First-principles data

crystal; system; functional; remark; result
amorphous HfO2 with 6.7 OH per 100 Å² of surface; reaction TiCl4 → TiCl3* + Cl*, simulation cell cross-section 1.19 nm²; rev-vdW-DF2//r2SCAN+rVV10; "not checked against measurements; one patch of a glass that a learned potential made; other bonds change too"; reaction energy (from the separated reactants to the adsorbed products) -1.33 eV
bond scission in MoO2Br2* yielding MoOBr2* + O* on hexagonal MoSi2(10-11) terminated by Si atoms; -; optB88-vdW//rev-vdW-DF2; this method puts whole depositions too far uphill; reaction energy (each species adsorbed separately) -0.56 eV
decomposition of surface-bound BCl2 to surface-bound BCl and Cl on Mo(110) with 23.2 coadsorbed B atoms per nm²; cell cross-section 1.12 nm^2; r2SCAN+rVV10//rev-vdW-DF2; not checked against measurements; reaction energy (each species adsorbed separately) -0.85 eV
reaction Al(N(CH3)2)2(CH3)* → Al(N(CH3)2)(CH3)* + N(CH3)2* on Al-terminated Al3Ti(110); -; r2SCAN+rVV10//rev-vdW-DF2; this method puts whole depositions too far uphill; reaction energy (each species adsorbed separately) -0.02 eV
surface reaction Al(CH3)3Cl_ads → Al(CH3)3_ads + Cl_ads on single-crystal Rh(211); -; optB88-vdW//rev-vdW-DF2; "this method puts whole depositions too far uphill; a pose with a barely broken bond is lower"; reaction energy (each species adsorbed separately) -1.14 eV
bare bixbyite-type In2O3(111); ligand transfer O* + CCl4 → O-CCl3* + Cl*, which hands Cl to a top In atom (originally bonded to 5 O), 1.78 nm^2 surface supercell; RPBE//r2SCAN+rVV10; "not checked against measurements; the ligand ends on another atom"; reaction energy (from the separated reactants to the product) -1.42 eV
surface reaction CH3C(C)C(C)CH_ads → CH2C(C)C(C)CH_ads + H_ads on single-crystal Ru(10-11); -; rev-vdW-DF2; not checked against measurements; reaction energy (each species adsorbed separately) -0.25 eV
reaction Al(N(CH3)2)(MeCp)* → Al(MeCp)* + N(CH3)2* on Al/Sc-terminated Al3Sc(111); -; rev-vdW-DF2; this method puts whole depositions too far uphill; reaction energy (each species adsorbed separately) 0.24 eV